Simulation summary

We ran r2SCAN on Al on the Mg site (Al_Mg) in tetragonal intermetallic MgTiTa in P4/nmm (Al doping level: 25%) and found that its a is 3.284 Å, its c-axis lattice parameter is 10.37 Å, its average nearest-neighbor distance at the 13-coordinate dopant site is 3.080 Å and its lattice volume change on a per-atom basis is -2.984 %.